First-principles data

| formula | space group | system | functional | remark | result |
|---|---|---|---|---|---|
| a-InGaZnO4 (cooling rate 270 K/ps) | - | O atom (bonded to 1 In, 1 Ga and 1 Zn; 2.46 Å from the defect) at an O vacancy with one H 2.3 Å away (charge -1; as H on metal; the missing O was bonded to 2 In and 2 Zn; the metals nearest to the vacant site are Zn at 1.6 Å, In at 1.8 Å, Zn at 1.9 Å, In at 2.3 Å and Ga at 3.4 Å) | r²SCAN | not checked against measurements; a learned potential made the glass; it may ionize in a larger cell; metals trap two of the electrons, and in HSE06 such forms are almost never as stable as charge +1; without the cell's charged background, about 0.2 eV higher per unit of positive charge; with the core hole its sign may differ | initial-state ΔBE(O 1s) vs. the O mean in the defect-free film -0.66 eV; initial-state O 1s core-level binding energy shift relative to the same atom in the defect-free structure -0.49 eV |
| O-site C with added H close to the a-HfO2/a-InGaZnO4 interface | - | at a depth of 1.0 Å in amorphous InGaZnO4 from interface 2 | HSE | one site in one model | total spin magnetization in charge state 0 1 μB; max. Hirshfeld spin per atom (C, q = 0) 0.57 μB |
| intermetallic RuTi | Pm-3m | Au_Ti center, rich limits from the elemental reference phases or the onset of spontaneous vacancy formation, neglecting secondary compound phases | PBEsol on r²SCAN geometries | not checked against measurements; may not be converged with the cell's size | solution energy of Au under Ru-rich conditions, relative to bulk Au 0.66 eV; solution energy of Au under Ti-rich conditions, relative to bulk Au 2.17 eV |
| crystalline PbF2 | Fm-3m | etch reaction PbF2(s) + 2 CH4(g) → Pb(CH3)2(g) + 2 HF(g) | ωB97M-V//r²SCAN+rVV10 | only r2SCAN+rVV10 has a lab check's verdict | overall energy of reaction per atom etched 5.44 eV |